Computed values

Bi3Ni2 (space group R-3c, no. 167) by r2SCAN meta-GGA -> volume-normalized absorption cross section of a small nanosphere in water (400–700 nm) 12 μm²/μm³, volume-normalized absorption cross section of a small nanosphere in water (700–1350 nm) 3.5 μm²/μm³
Sn4ZnMg3Ba2 (space group P-4m2, no. 115) by r2SCAN meta-GGA -> volume-normalized absorption cross section of a small nanosphere in water (400–700 nm) 11 μm²/μm³, volume-normalized absorption cross section of a small nanosphere in water (700–1350 nm) 7.3 μm²/μm³